Computed values

ScCuTi$_2$O$_6$ [I$\bar{4}$2m, No. 121]; optB88-vdW; formation energy -2.92 eV per atom
Mg3Cd3Sb4 [P-42m]; PBE+D4; volume 29.5 Å³ per atom
CdZnCl$_4$, isolated sheet; PBEsol; formation energy -1.14 eV per atom
half-Heusler NbFeBi [F$\bar{4}$3m, No. 216]; PBEsol; elastic constant C44 43.84 GPa; Poisson's ratio (Hill average) 0.332; longitudinal speed of sound in a polycrystal 4.743 km/s; transverse speed of sound in a polycrystal 2.380 km/s; elastic Debye temperature 302.9 K
CdTiSb$_2$ [P3m1, No. 156]; MACE-MPA-0 (machine-learned potential) (remark: doubtful: it relaxed to a cell whose proportions differ from the given one's by over 8%; without LO-TO splitting); highest zone-center phonon frequency 188 cm⁻¹
HfO2 [P42/nmc]; r2SCAN (remark: doubtful: two programs disagree under PBEsol); lowest optical phonon at the zone centre (negative if imaginary) 59.74 cm⁻¹
TaHf$_5$ [P$\bar{6}$2m, No. 189]; LDA (remark: doubtful: it includes the strain energy of another functional's geometry); formation energy 0.12 eV per atom
SnBiSbTe4, sheet; HSE06@PBE (remark: doubtful); electron affinity 4.11 eV
ScInO$_3$ [R3c, No. 161]; MACE-MPA-0 (machine-learned potential); shear modulus (Hill average) 71.39 GPa; Young's modulus (Hill average) 186.7 GPa; elastic constant C11 274.4 GPa; elastic constant C12 134.2 GPa; elastic constant C13 103.9 GPa; elastic constant C33 234.2 GPa
hexagonal CsMgCl$_3$ [P6$_3$/mmc, No. 194]; PBE; volume 30.1 Å³ per atom
SiSn [R3m, No. 160], (0001) plane strained biaxially by -1.5%, remaining dimensions unchanged; GFN1-xTB (tight binding); energy relative to the unstrained cell 4.848 meV/atom; mean in-plane stress, positive in tension -1.956 GPa
FeIr$_6$Pt [P4/mmm, No. 123]; MACE-MPA-0 (machine-learned potential); volume 14.3 Å³ per atom
Ge5C3 [P-43m]; MACE-MPA-0 (machine-learned potential); Vickers hardness (empirical estimate) 9.070 GPa; longitudinal speed of sound in a polycrystal 6.737 km/s; transverse speed of sound in a polycrystal 3.252 km/s; elastic Debye temperature 445.4 K
monoclinic NaOH [P21/m], -1% uniaxial strain along [100]; GW (G0W0 from PBE); calculated smallest direct gap 5.660 eV
ScTaO$_4$ [P$\bar{4}$m2, No. 115]; RPBE; formation energy -2.85 eV per atom
Ag$_3$Co$_3$Sn$_2$ [R3m, No. 160]; PBE; formation energy 0.21 eV per atom